We ran DFT-r2SCAN on polar orthorhombic (Pca21) ZrO2 with uncompensated vacancies on 3.12% of the O sites (stress-free, Zr32O62 cell, single domain, axis 1 the long one and 3 along the polarization as counted from fluorite) (remark: not checked against measurements) and found that its piezoelectric stress constant e33 is -1.82 C m⁻², its piezoelectric stress constant e31 is -1.70 C m⁻², its piezoelectric stress constant e32 is -1.82 C m⁻², its piezoelectric stress constant e15 is -0.27 C m⁻² and its piezoelectric stress constant e24 is 0.72 C m⁻². When a Zn atom (bonded to 4 O; 3.54 Å from the defect) at an O vacancy holding one H (charge +1; as H on metal; the missing O was bonded to 1 In, 1 Ga and 2 Zn; nearest metals Zn at 2.0 Å, Zn at 2.0 Å, Ga at 2.2 Å, In at 2.9 Å and Zn at 3.1 Å) in a-In–Ga–Zn–O with cation ratio In:Ga:Zn = 2:1:2 is calculated with DFT-r2SCAN (remark: not checked against measurements; a learned potential made the glass; includes a lasting rearrangement of the glass; without the cell's charged background, about 0.2 eV higher per unit of positive charge; with the core hole its sign may differ), the Zn 1s binding energy shift in the initial-state approximation, relative to the Zn mean in the pristine film is 0.52 eV and the defect-induced initial-state shift in the Zn 1s binding energy of the same atom is 0.22 eV. We ran rev-vdW-DF2 on the reaction Mo((CH3)3CN)* → Mo* + (CH3)3CN* on Mo/N-terminated β-Mo2N(001) (remark: the barrier may be too low, as DFT didn't follow the whole path) and found that its d(Mo–N) at the transition state for the bond being cleaved is 2.71 Å, its magnitude of the TS imaginary frequency with the slab atoms held fixed is 53 cm⁻¹, its Q_ads^TS (Bader, net) is -0.60 e and its zero-point vibrational energy correction to the forward reaction barrier is 0.00 eV. When gaseous [MnBr2]2 is calculated with PBE0-D3(BJ) (remark: a ground state's spin is unsure), the shortest centre–ligand Mn–Br bond length is 2.326 Å, the longest Mn–Br coordination distance at the Mn center is 2.508 Å, the IAO partial charge of the central Mn atom is 1.20 e, the net Bader charge on the Mn center is 1.27 e and the interatomic distance between the two central atoms is 3.261 Å.